We ran r²SCAN on an In atom (neighbours O at 2.04, 2.14, 2.15, 2.18 and 2.19 Å; nearest metal Zn at 3.13 Å) in amorphous indium gallium zinc oxide with an atomic ratio of In:Ga:Zn = 1:1:4 (pristine structure from quench run 3) (remark: not checked against measurements; a learned potential made the glass) and found that its initial-state In 1s core-level shift (CLS) from the mean In binding energy in the defect-free film is -0.28 eV. We ran rev-vdW-DF2 on the band of the Ge-O stretch of O bonded to Ge and Hf (mixed with the Hf-O stretch of O bonded to Ge and Hf; motion of the slab's own bonds; the lower in wavenumber of 2 such; one mode per cell) at the reacting site after the step O-H* + Hf(NMe2)4 → O-Hf(NMe2)3* + HNMe2 on Ge(100)-(2×1), with one OH and one H on each dimer, and every OH on the same side of the row (1.3 nm² cell) (remark: not checked against measurements; the product may have lower forms) and found that its infrared intensity per cell for polarization perpendicular to the surface is 8.7 km/mol. When the reactant complex of the gas-phase abstraction Ru(PhEt)(chd) + OH → Ru(cyclo[C(CH2CH2)CHCHCHCHCH])(chd) + H2O (doublet; PhEt: ethylbenzene, chd: 1,3-cyclohexadiene) is calculated with r2SCAN-D4//ωB97X-D3(BJ) (remark: not checked against measurements), the relative enthalpy ΔH at 298 K (isolated reactants taken as zero) is -142.6 kJ mol⁻¹. When the reaction SiH2SiH2* → 2 SiH2* on Si-terminated C49-TiSi2(021) (axes a < c < b) is calculated with rev-vdW-DF2 (remark: not checked against measurements), the Δ_rE for separately adsorbed species is 0.49 eV. When 2H-MoTe2 (P63/mmc) with a substitutional As_Te density of 5.4×10²⁰ cm⁻³ (2.08% of the Te sublattice) (periodically doped bulk layered solid, neutral dopants, cell held at the pristine r2SCAN+rVV10 size and shape, no spin-orbit interaction) is calculated with r2SCAN on r2SCAN+rVV10 geometries (remark: not checked against measurements), the unfolded spectral weight at the Fermi wave vector k_F is 52 %, the As contribution to the band at the Fermi level is 7.7 % and the wavefunction weight of the undoped band on the replaced atom at k_F is 0.6 %. We ran PBE0-D3(BJ) on gaseous SbH2(NCO) and found that its d_Sb-H (central atom-ligand bond) is 1.711 Å, its d_Sb-N (central atom-ligand bond) is 2.031 Å, its IAO atomic charge at the Sb centre is 0.67 e and its q_Bader(Sb), central atom is 1.30 e. We ran r2SCAN-D4//ωB97X-D3(BJ) on the gas-phase dissociative ionization e⁻ + RuCpMe → RuMe + Cp⁺ + 2 e⁻ (remark: not checked against measurements) and found that its thermochemical reaction threshold ΔE(0 K) is 11.99 eV. When a surface Al atom (bonded to 3 O, and to N of the adsorbate; 0.3 Å above the adsorbate-free surface's top heavy atom; one of 3 alike) beside intact adsorbed W(NtBu)2(NMe2)2 on clean (0001) face of Al2O3 in the alpha phase (adsorbed at an areal density of 0.73/nm²) is calculated with r2SCAN+rVV10, the shortest Al–O bond length is 1.70 Å, the longest Al-O bond distance is 1.78 Å and the aluminum–nitrogen bond distance to the adsorbate is 1.92 Å. We ran RPBE ΔSCF on r2SCAN+rVV10 geometries on a Cl atom (bonded to Nb) of intact adsorbed NbCl5 on clean RuAl(110) surface (adsorbed at an areal density of 1.00/nm²) (remark: its lab check passed, but had no case like this; at best metastable, as a reacted form is lower; a charge-transfer final state, so the main line may lie higher) and found that its Fermi-referenced Cl 2p3/2 XPS binding energy calibrated to a single measured peak is 197.36 eV. When O vacancy in a-InGaZnO4 (quench rate 3 K/ps) (model 7 (168 atoms/cell)) is calculated with r2SCAN + transition-state theory (remark: a learned potential made the glass; not checked against measurements; the highest saddle's energy is only estimated), the log₁₀(D / cm² s⁻¹) at 100 °C for E_F = E_CBM, including trapping at q = 0 is -19.6, the log₁₀(D / cm² s⁻¹) at 200 °C for E_F = E_CBM, including trapping at q = 0 is -16.1, the log₁₀(D / cm² s⁻¹) at 300 °C for E_F = E_CBM, including trapping at q = 0 is -13.9 and the log₁₀(D / cm² s⁻¹) at 400 °C for E_F = E_CBM, including trapping at q = 0 is -12.3. We ran RPBE//rev-vdW-DF2 on the conversion of adsorbed CH2CHCH2 and adsorbed oxygen into adsorbed CH2CCH2 and adsorbed OH on Mo(321) and found that its energy barrier measured from the isolated adsorbed reactants is 1.84 eV. We ran r2SCAN+rVV10 on the clean m-HfO2(-111) surface with an adsorbed Cu_6 cluster (most stable structure that is 3D or stands on the surface) and found that its r_min(Cu-Cu) within the cluster is 2.32 Å, its shortest interatomic distance to O in the surface is 1.94 Å, its cluster net charge from Bader analysis is 0.26 e, its net spin magnetisation of the cluster by Hirshfeld partitioning is 0.0 μ_B and its metal–support adhesion energy of the whole cluster, with the free cluster held in its adsorbed shape (positive if bound) is 5.19 eV. We ran ωB97M-V//ωB97X-D3(BJ) on gaseous SiCl(SMe) (name: chloro(methanethiolato)silicon) (remark: not checked against measurements) and found that its adiabatic electron affinity (AEA) is 0.81 eV. We ran r2SCAN+rVV10 on the etch step CHF3(g) → CHF (on 1 O) + 2 F (each on 1 Ir) (CHF3 breaking its C-F bond) on bare IrO2(110) (1.20 nm² cell) and found that its ZPE correction to E_ads before reaction is 0.04 eV and its ΔE_ZPE for the reaction, from isolated reactants to product is 0.02 eV. When the reaction Si-CH3 + H2 → Si-H + CH4 of one molecule with one Si-CH3 bond in a-SiCN:H with 39 at.% H (modeled as Si36N22C28H54) (at one 1.85 Å bond picked for a low product, with the attacked Si bonded to 2 N and 2 C, and the leaving C to 3 H and 1 Si at angles of 108°, 110° and 114° to the bond, with the molecule beside it, before it reacts) is calculated with r2SCAN+rVV10 (remark: the glass is a bond-switching model), the atoms-in-molecules (AIM) charge on the Si undergoing attack is 2.96 e, the leaving C Bader charge is -0.77 e, the Bader charge on the attacking H atom of the molecule is -0.01 e and the Bader charge q(H) of the transferred atom is 0.00 e. We ran ωB97X-D3(BJ) on gaseous Hacac⁻ (doublet, anion of: acetylacetone (enol)) (remark: more diffuse functions might bind the anion more; the ion is at best metastable) and found that its integrated spin density per CH3 group (Hirshfeld partitioning) is 0.09, its lowest Hirshfeld spin population on one C atom that bears no H is 0.25, its highest Hirshfeld spin population on one C atom that bears no H is 0.36, its spin population (Hirshfeld) of the OH moiety is 0.11, its spin population (Hirshfeld) of the CH moiety is -0.04 and its Hirshfeld spin population on the O atom not bonded to H is 0.17. When the gas-phase dissociation XeF2⁻ → XeF⁻ (as loosely held pieces) + F is calculated with ωB97M-V//ωB97X-D3(BJ) (remark: not checked against measurements), the dissociation energy D_0 is 1.53 eV. We ran a mean-field microkinetic model on optB88-vdW//rev-vdW-DF2 (worse than guessing on published processes) on RuSi thermal ALD (RuCl4/purge/SiH2Cl2/purge) on RuSi(110) (CsCl-type, Ru/Si-terminated) (doses: 10 Pa for 2 s then 100 Pa for 10 s, with 5 s purges) (remark: this model missed its lab check; growth from the precursor alone may be false; some by-products' volatility is assumed; self-limited growth, off the film's composition) and found that its net growth per cycle (GPC) of Ru at 100 °C is 3.7 atoms/nm², its net growth per cycle (GPC) of Si at 100 °C is 5.6 atoms/nm², its net growth per cycle (GPC) of Ru at 200 °C is 7.0 atoms/nm² and its net growth per cycle (GPC) of Si at 200 °C is 10 atoms/nm². When (10-13)[1-210] symmetric tilt grain boundary in hcp Zr is calculated with RPBE (remark: the same calculation in r2SCAN missed its lab check), the grain boundary formation energy is 0.284 J/m^2. We ran PBEsol at r2SCAN's lattice on a B_i center in Si (charge +1, C3v symmetry, local vibrational mode: the only one) and found that its harmonic vibrational frequency (64-site supercell, single k-point) is 693 cm⁻¹. We ran RPBE//rev-vdW-DF2 on adsorbed Ta(CH3O)5 + adsorbed H → adsorbed Ta(CH3O)4 + adsorbed CH3OH on Al-terminated Al3Ta(110) and found that its energy barrier measured from the isolated adsorbed reactants is 1.83 eV. We ran harmonic transition-state theory on RPBE//rev-vdW-DF2 on the reaction SiHF3* → SiHF2* + F* on Rh(111) (remark: it probably has a faster way to split; DFT didn't follow the whole path; the reactant is unbound in this method, so this means little) and found that its 200 °C forward rate constant, log10(k/s⁻¹) is -0.8, its 300 °C forward rate constant, log10(k/s⁻¹) is 1.5 and its 400 °C forward rate constant, log10(k/s⁻¹) is 3.0. When orthorhombic In3Pd5 (Pbam) (after r2SCAN structural relaxation, unit cell with c < a < b) is calculated with r2SCAN with spin–orbit coupling + Boltzmann transport with a constant mean free path (remark: the same calculation in r2SCAN missed its lab check; the mean Hall coefficient's sign depends on the scattering that is assumed), the low-field ordinary Hall constant at 295 K for a field applied along the a direction (positive if hole-like) is -2.28 ×10⁻¹⁰ m³/C, the ordinary low-field Hall coefficient R_H for B ∥ b at 295 K (negative for electrons) is -3.64 ×10⁻¹⁰ m³/C, the ordinary part of the weak-field Hall coefficient at 295 K for H//c (R_H < 0 if electron-like) is -0.594 ×10⁻¹⁰ m³/C and the ordinary R_H at 295 K (low-field limit, directional average, negative if electron-like) is -2.17 ×10⁻¹⁰ m³/C. We ran r2SCAN molecular dynamics on one impact of a neutral 15 eV Ar atom on bare (0001) face of Ru (incident along the normal, aimed at a point 0.1 Å from the middle of the widest gap between the top atoms, on a line that passes 1.46 Å from Ru at the top and 1.58 Å from Ru at the top, slab at 0 K) (remark: not checked against measurements; one trajectory, not a mean) and found that its residual broken-bond count in the slab is 0.00.